Within MACE-MPA-0 (machine-learned potential), CdZnSiGeO6 (space group R3) is found to have an arithmetic mean of the Voigt and Reuss shear moduli of 49.45 GPa, a Young's modulus E in the Hill approximation of 127.5 GPa, a single-crystal elastic constant C11 of 307.9 GPa, a single-crystal elastic constant C12 of 129.1 GPa, a single-crystal elastic constant C13 of 35.84 GPa and a single-crystal elastic constant C33 of 91.46 GPa.

SiPCl (space group Ima2) was studied in PET-MAD-S 1.6+D3(BJ) (machine-learned potential) (remark: doubtful: it relaxed to a cell whose proportions differ from the given one's by over 8%), where its arithmetic mean of the Voigt and Reuss shear moduli equals 7.92 GPa, its Young's modulus E in the Hill approximation equals 20.27 GPa and its Voigt-Reuss-Hill Poisson ratio ν_VRH equals 0.280.